Simulation summary

compound & symmetry & case & functional & remark & result \\
\hline
RuIr2Zn9 & P-3m1 & (10-12) surface & r²SCAN & - & surface energy per unit area 1.19 J m-2 \\
AlCu3LiSbO6 & C2/c, no. 15 & (11-1) surface & r²SCAN & may be polar & surface energy per unit area 1.12 J m-2 \\
ordered PtGe0.5Si0.5 & P2_1/c, no. 14 & (100) surface, slab: large & BEEF-vdW, on RPBE's structures & - & ΔE_ads of H* (DFT, BEEF-vdW) 0.11 eV; E_ads of CO (BEEF-vdW) -0.31 eV; difference in adsorption energies (H minus CO) at the BEEF-vdW level 0.42 eV \\
Hf3Y2N6 & C2/m, no. 12 & - & r²SCAN & - & G-modulus 128 GPa; elastic modulus (E) 312 GPa \\
GeSi2N4 & P6_3/m, no. 176 & (10-10) surface & r²SCAN & - & surface energy per unit area 1.70 J m-2 \\
NiTaP & Pnma, no. 62 & (210) surface & the study of adsorption in HSE06+D4 (starting from r²SCAN's structures) & - & Cl adsorption energy (HSE06+D4) -1.81 eV; adsorption energy E_ads of OH calculated using HSE06 with the D4 dispersion correction -1.35 eV; HSE06+D4 adsorption energy difference ΔE_Cl* − ΔE_OH* -0.45 eV \\
Sn2Sr3Se5 & C2/m, no. 12 & - & r²SCAN+rVV10 & - & mean atomic volume 29.3 Å³/atom \\
In2SiO5 & P2_1/c, no. 14 & - & r²SCAN & - & calculated density 6.05 g/cc; formation energy with respect to competing phases 62 meV/atom; cohesive energy Ec 5.20 eV atom⁻¹ \\
ordered K0.25Na0.75BeSb & P-3m1, no. 164 & - & r²SCAN & - & net magnetization 0.00 μ_B/atom \\
GaBrCl & C2/m, no. 12 & - & rev-vdW-DF2 & - & mean atomic volume 29.8 Å³/atom \\
SmLiS2 & C2/m, no. 12 & - & DD-r²SCANH & 4f levels left out & calculated electronic band gap 3.04 eV \\
PbO2 & P-3m1 & - & r²SCAN+rVV10 & - & G-modulus 30 GPa; elastic modulus (E) 78 GPa \\
Zr26N27 & Fm-3m, no. 225 & element: N, hole: whole & r²SCAN, with a whole hole & - & position of the first maximum in the first derivative of the full-core-hole N K-edge XAS spectrum 397.4 eV; position of the lowest-energy peak in the nitrogen K-edge X-ray absorption spectrum calculated with a full 1s core hole 400.0 eV; cross-section σ at the first nitrogen K-edge NEXAFS peak with a full 1s hole 1.426 Mb; energy of the strongest N K-edge peak (full core hole) 400.0 eV \\
K2C2O4·H2O & C2/c, no. 15 & - & r²SCAN & - & calculated electronic band gap 3.98 eV \\
B14As3P11 & P-4m2, no. 115 & - & r²SCAN+rVV10 & - & E_f -0.40 eV atom⁻¹ \\
AlRh & Pnma, no. 62 & (011) surface & r²SCAN & - & surface energy per unit area 1.68 J m-2 \\
Fe8Ga & I4/mmm & (210) surface & r²SCAN & - & surface energy per unit area 2.31 J m-2 \\
AgPt7Y6 & R-3, no. 148 & - & MS2 & - & net magnetization 0.00 μ_B/atom \\
TaTi2O2N & P3_121, no. 152 & (20-21) surface & r²SCAN & - & surface energy per unit area 2.27 J m-2 \\
Zn2TaP3 & Cmc2_1, no. 36 & - & HSE06 & - & calculated smallest direct gap 0.90 eV \\
NiCo3Ge4 & Pm, no. 6 & - & r²SCAN & - & G-modulus 90 GPa; elastic modulus (E) 225 GPa \\
Tl2S & P6_3/mmc, no. 194 & - & r²SCAN & - & compression modulus 15 GPa \\
Li2SiTeSe2 & Cmc21 & (100) surface, atoms: as cut, against: water & band alignment (HSE06, as a correction to r²SCAN+rVV10) & - & HSE06 driving force for photocatalytic H₂ evolution at pH 7 1.69 eV; OER driving force of photogenerated holes at pH 7 from HSE06 -0.09 eV; min(HER margin, OER margin) at pH = 7 from HSE06 -0.09 eV \\
beta-MoMgO4 & - & (110) surface & HSE06, as a correction to r²SCAN & - & depth of the HSE06 conduction band minimum below the vacuum level 2.65 eV; HSE06 ionization potential of the most stable surface 8.04 eV \\